DFT results

* La-doped HfO2/SiO2 on Si(001), O atom (bonded to 2 Si at 1.64 to 1.70 Å with an angle of 128°; 3.2 Å from the defect's centre; 1.4 Å into the amorphous SiO2 from the Si/SiO2 interface at the channel's upper face) at a Si dangling bond (backed by three Si) (charge -1; 0.4 Å into the Si from the Si/SiO2 interface at the channel's upper face) in a stack: HSE06 ΔSCF (remark: atoms' shifts narrowly missed their lab check; one small model of the interface) ΔEB(O 1s) relative to the same atom in the defect-free system -0.49 eV
* amorphous In-Ga-Zn-O (In:Ga:Zn = 4:1:1), O atom (of a hydroxyl; neighbours Ga at 2.00 Å (which has 6 O), In at 2.18 Å (6 O), In at 2.51 Å (6 O); H at 0.993 Å; 0.99 Å from the defect) at interstitial H (charge +1; as a hydroxyl; nearest metals Ga at 2.4 Å, In at 2.6 Å, In at 2.6 Å, In at 2.9 Å and Ga at 3.2 Å): r²SCAN ΔSCF (remark: a learned potential made the glass; without the cell's charged background, about 0.2 eV higher per unit of positive charge) EB(O 1s) − ⟨EB(O 1s, defect-free film)⟩ 1.40 eV